According to harmonic transition-state theory on r2SCAN+rVV10//rev-vdW-DF2, the reaction Rh(cod)(Cp)* → Rh(cyclo[CCH2CH2CHCHCH2CH2CH])(Cp)* + H* on Rh(211) precovered with 7.9 O per nm² (1.78 nm² cell, cod: 1,5-cyclooctadiene) (remark: the same calculation in rev-vdW-DF2 missed its lab check on clean surfaces' barriers; the barrier may be too high, as the path starts above the reactants' lowest state; the layer rearranges into a higher form than its reference, and a lower one may exist; the slab's lower magnetic state isn't used; may be too fast, as any rise to the separated fragments isn't counted) has a log10(reaction probability per collision from the gas) at 300 °C, site blocking by the layer ignored of 0.0. According to harmonic transition-state theory on r2SCAN+rVV10//rev-vdW-DF2, the reaction Ir(EtCp)(CO)2* → Ir(CO)2* + (EtCp)* on Ir(111) precovered with 1.9 (EtCp) per nm² (A = 1.61 nm²) (remark: the same calculation in rev-vdW-DF2 missed its lab check on clean surfaces' barriers; the barrier may be too high, as the path starts above the reactants' lowest state; may be too fast, as any rise to the separated fragments isn't counted) has a log10(reaction probability per collision from the gas) at 300 °C, site blocking by the layer ignored of 0.0. According to harmonic transition-state theory on RPBE//rev-vdW-DF2, CH$_{3}$CH$_{2}$I* → CH$_{2}$CH$_{2}$I* + H*, Ru(0001), 1.9 chd nm⁻² precoverage (1.59 nm² cell, chd: 1,3-cyclohexadiene) (remark: any barrier to entering the layer is left out; only an estimate, as no saddle converged; may be too fast, as any rise to the separated fragments isn't counted; a reactant or product has no intact minimum; further bonds break past the saddle) has a log10(reaction probability per collision from the gas) at 300 °C, site blocking by the layer ignored of -14.3. According to harmonic transition-state theory on rev-vdW-DF2, the surface reaction Al(CH$_{3}$)$_{3}$(ads) → Al(CH$_{3}$)$_{2}$(ads) + CH$_{3}$(ads) on N(CH$_{3}$)$_{2}$-covered Mo(321) (3.6 N(CH$_{3}$)$_{2}$ per nm²) (A = 1.11 nm²) (remark: this method missed its lab check on clean surfaces' barriers; the layer rearranges into a higher form than its reference, and a lower one may exist; may be too fast, as any rise to the separated fragments isn't counted) has a log10(reaction probability per collision from the gas) at 300 °C, site blocking by the layer ignored of -2.8.